Computed values

## Zr₈NO₂ (P3̄m1, No. 164), (101̄0) face, 17.5 Å thick
r2SCAN results
surface energy σ: 1.56 J/m²

## ordered Sn₀.₅Ge₀.₅S₀.₅Se₀.₅ (P2₁/m, No. 11)
LDA results
compression modulus: 40 GPa

## Fr₂NaTlF₆ (francium sodium thallium fluoride) (Fm3̄m, No. 225), V(Tl) (q = 0) center, periodic cell with 40 atoms
r2SCAN results
remark: doubtful: the cell's symmetry or starting geometry may have kept it from a lower structure
mean outward relaxation of the nearest neighbours around the defect: 0.182 Å
maximum atomic displacement in the host lattice: 0.208 Å

## Ta-Nb-W-Al compound TaNbWAl₉ (Fmm2, No. 42), Si(Al) center (next to 8 Al, 2 Nb, 1 Ta and 1 W), 1 out of 27
HSE06 results
density of electronic states g(E) within roughly 0.4 eV on either side of the Fermi level: 0.286 states/eV per atom

## Cs3PtO4 (I4/mmm), (100) surface, 16.8 Å film
PBEsol results
work function φ: 4.29 eV

## W2S2SeTe (Cm), sheet, 1 layer
rev-vdW-DF2 results
remark: doubtful
IP: 5.64 eV

## Pt2AuCu3Pd2 (Fmmm)
PET-OMAD-S (machine-learned potential) results
Voigt–Reuss–Hill shear modulus: 54.09 GPa
VRH-averaged elastic modulus E: 148.1 GPa
ω_max(Γ) of the simulation cell: 247.6 cm⁻¹
mixing energy relative to Pt₂AuCu₅ and Pt₂AuPd₅ in the I4/mmm structure: -1.000 meV atom⁻¹
Poisson's ratio (Voigt–Reuss–Hill average): 0.369
longitudinal wave velocity of the polycrystalline aggregate: 4.193 km/s

## Li₃AgCu₂P₂S₈ (C2, No. 5)
sX-LDA results
theoretical band-gap energy: 2.96 eV

## TiPdSi (titanium palladium silicide) (Pnma, No. 62), (010) face, 3.7 Å thick
HSE06 results
remark: doubtful: it includes the strain energy of another functional's geometry
surface energy σ: 2.06 J/m²

## Fe-Ga compound Fe₃Ga₂ (R3̄m, No. 166)
PBEsol results
a: 4.040 Å
unit-cell parameter c: 12.77 Å
ρ: 8.472 g cm⁻³
avg. NN distance rNN: 2.444 Å
shortest interatomic distance d_min: 2.414 Å

## CaVGe₃ (calcium vanadium germanide) (P6₃/mmc, No. 194)
LDA results
remark: doubtful: it includes the strain energy of another functional's geometry
ΔHf: -0.45 eV per atom

## Cu2SiSe3 (Imm2), Sb substituting for Se (next to 3 Cu and 1 Si), 1 in 15
r2SCAN results
a: 3.876 Å
unit-cell parameter b: 11.66 Å
unit-cell parameter c: 5.589 Å
average bond length at the dopant site (4 nearest neighbors): 2.486 Å
relative change in volume per atom: 1.595 %

## Ni-In-Sn compound Ni₂InSn₂ (Pmmn, No. 59)
TM results
remark: doubtful: it includes the strain energy of another functional's geometry
ΔHf: -0.24 eV per atom

## Mg-Y-Co compound Mg₃Y₄Co₂ (P2/m, No. 10)
PBEsol results
average volume per atom: 23.0 Å³ per atom

## γ-trititanium pentaoxide, Hf(Ti) center (site 2 of 2), 1 out of 12
PBEsol results
ΔE_sub: -0.42 eV

## ordered ZrSe₁.₅Te₀.₅ (Cc, No. 9), two-dimensional crystal, layer count 1
HSE06+D3 results
theoretical band-gap energy: 0.78 eV